CCSD(T)//ωB97X-D3(BJ) predicts that electron-induced dipolar dissociation (DD) of an isolated InH molecule into In⁺ and H⁻ (remark: not checked against measurements) has an E<sub>th</sub> (thermochemical, 0 K) of 7.49 eV.
r2SCAN + T-matrix and Boltzmann transport gives Zn on the Al site in aluminum nitride (defect charge -1, conc. 1E20 cm-3, temp. 300 K, relaxation-time approx., w/o free-carrier scattering) (remark: this method missed its lab check on dopants that give free carriers; the defect's scattering is probably a little low) a phonon frequency at 50% cumulative lattice thermal conductivity of 3.3 THz and a phonon mean-free-path threshold below which 50% of heat conduction occurs of 420 nm.
rev-vdW-DF2 gives one more PF<sub>3</sub> adsorbate on a Rh(111) slab preloaded with 3.0 PF<sub>3</sub> per nm² (periodic surface cell of 1.01 square nanometres) (remark: this method missed its lab check on clean surfaces) a ΔE<sub>ads</sub> (negative for stable adsorption) of -1.91 eV and an adsorption energy difference from the bare surface (positive if weaker) of -0.10 eV.
HSE06-D3(BJ)//r2SCAN+rVV10 gives the etch step (*Si)2(*SiF)CF + HF(g) → (*Si)(*SiF)CHF + *SiF (HF breaking the C-Si back bond; C in place of the reacting Si atom) on F/Si(100)-(2×1) with F-Si-Si-F dimers (lateral cell size: 1.18 nm²) (remark: r2SCAN+rVV10 missed its lab check on barriers) an E<sub>act</sub> (adsorbed reactants → TS) of 1.88 eV, a TS energy relative to isolated reactants of 1.57 eV and an E<sub>a</sub> (reverse) of 2.36 eV.
r2SCAN+rVV10 on rescaled rev-vdW-DF2 geometries predicts that one F atom filling a monovacancy 2.4 Å beneath the Al(111) surface (F moves off-site on relaxation) (remark: the same calculation in rev-vdW-DF2 missed its lab check on pure metals; metastable, as the impurity lies lower away from the site) has a substitution energy of F for Al (F referenced to gas-phase HF minus ½ H<sub>2</sub>, Al to solid Al) of 0.10 eV and a seg. energy (ref. like site at depth 4.7 Å, negative favors this site) of -0.18 eV.
rev-vdW-DF2 predicts that MeNH2 adsorbed on bare Mo(110) (not dissociated, surface concentration 0.89E14 cm-2) has a shortest adsorbate–surface N–Mo distance of 2.30 angstrom.
rev-vdW-DF2//r2SCAN+rVV10 gives the reaction O-H* + HfCp(NMe2)3 → O-Hf(NMe2)3* + CpH (HfCp(NMe2)3 = (cyclopentadienyl)tris(dimethylamido)hafnium) on methylated amorphous SiO<sub>2</sub> with 2.8 Si-CH<sub>3</sub>/nm² and 1.4 OH/nm² (model of SiOCH) (1.45 nm² periodic slab model) (remark: not checked against measurements; one patch of a glass that a learned potential made; the slab may have a lower form) an E(separated products) − E(separated reactants) of -0.76 eV.
DD-PBE0 predicts that interstitial oxygen in amorphous indium gallium zinc oxide (In:Ga:Zn = 3:2:1) (at a site where it rests at charge 0 as a peroxide ion, with O bonded to In at 2.15 Å, Zn at 2.17 Å, In at 2.55 Å, and O bonded to Ga at 1.88 Å, Zn at 2.19 Å) (remark: a learned potential made the glass; not checked against measurements, and a related check on crystals missed; a single hole may be bound too weakly; one site in one model) has an effective correlation energy U of -0.71 eV.
HSE predicts that Ni on Si's site in 4H-SiC in P63mc (in its lowest form at each charge) (remark: it may have changed its form; not checked against measurements) has a change in defect formation energy at +2% biaxial strain in the (001) plane for charge state 0 of -142 meV.
GGA-PBEsol predicts that W-for-Ti substitution at the (113) twin boundary of C54-TiSi<sub>2</sub> (1.4 solute atoms per square nanometre, a-axis shortest, c-axis longest) (remark: not checked against measurements; the solute's site lies off the boundary plane) has an energy of segregation from the same kind of site in bulk TiSi<sub>2</sub> to the most stable site (negative if bound) of 0.06 eV.
ωB97M-V/SMD//B3LYP-D4 predicts that the Si-N bond-breaking reaction in wet etching of silicon nitride by aqueous HF plus H<sub>3</sub>O⁺ (cluster model Si(NH<sub>2</sub>)<sub>2</sub>(OH)-NH<sub>2</sub>) (associative route in 1 M pre-associated etchant with 3 extra explicit solvent waters) (remark: this method missed its lab check) has an E<sub>el</sub>(reactant complex) − E<sub>el</sub>(separated reactants) of -101.4 kJ/mol, an E<sub>el</sub>(TS1, Si-F formation) − E<sub>el</sub>(separated reactants) of -95.1 kJ/mol, an electronic energy of INT (adduct) relative to infinitely separated reactants of -215.8 kJ/mol, an electronic energy ΔE of the second TS (rupture of the Si–N bond) measured from the separated reactants of -142.5 kJ/mol and an electronic energy of the post-reactive complex measured from the reactants at infinite separation of -265.2 kJ/mol.
HSE06 on r2SCAN geometries gives an O atom (bonded to 3 In and 1 Ga; to 2 In and 1 Ga without the defect; 3.36 Å from the defect) at interstitial H (charge -1; as a hydroxyl; nearest metals Zn at 2.4 Å, Zn at 2.5 Å, In at 2.6 Å, In at 2.6 Å and In at 2.7 Å) in amorphous In-Ga-Zn-O (In:Ga:Zn = 2:1:3) (remark: such values missed their lab check; a learned potential made the glass; metals trap two of the electrons, and in HSE06 such forms are almost never as stable as charge +1; includes a lasting rearrangement of the glass) a C_Q(¹⁷O) of -1.78 MHz.